Within vdW-DF-cx, BaBi3KNaO13Re in P-3, trigonal is found to have a ΔHf of -1.52 eV per atom. C51O in R3 was studied in HSEsol, where its theoretical band gap equals 1.73 eV. Ga2GeSr5 in I4/mcm, tetragonal was studied in r2SCAN, where its V/N equals 34.1 Å³ per atom. AgO5Ti2 in Cmcm, orthorhombic was studied in r2SCAN, where its net magnetization equals 0.00 μB per atom. Within r2SCAN, the (001) surface of VRu2Ir in Cmcm is found to have an E_surf of 2.48 J/m^2. Within r2SCAN, Hf11N15 in C2/m, monoclinic is found to have a V/N of 13.1 Å³ per atom. Within r2SCAN+U+rVV10, F14LiOSbV2 in Cc, monoclinic is found to have a K0 of 20 GPa. CuGaS4SrZn in P3_1, trigonal was studied in r2SCAN, where its mass density equals 4.04 g cm⁻³, its decomposition energy (negative if stable) equals 55 meV per atom and its cohesive energy per atom equals 3.89 eV per atom. Within r2SCAN, ZnGe2I6 in Pm is found to have a V/N of 39.4 Å³ per atom. Within HSE06, as a correction to r2SCAN, the Ba3O9RaSr (001) surface in I4mm, tetragonal is found to have an electron affinity (EA) from the HSE06 hybrid functional of 1.58 eV. Mn2Si8VW in Pmmm, orthorhombic was studied in r2SCAN, where its V/N equals 12.2 Å³ per atom. Within r2SCAN, Al7Co2Ga3Zr2 in I4mm, tetragonal is found to have a shear modulus of 78 GPa and an E of 192 GPa. Within r2SCAN, S16SnV11 in P2/m, monoclinic is found to have a theoretical band gap of 0.00 eV. The neutral Si vacancy (VSi) in wurtzite CSi (Si-rich growth conditions) was studied in r2SCAN, where its E_form equals 7.64 eV. S3Tb2 in Pnma, orthorhombic was studied in HSE06, where its ΔHf equals -2.31 eV per atom. AlTiO3 in Cc was studied in r2SCAN+U, where its V/N equals 9.6 Å³ per atom.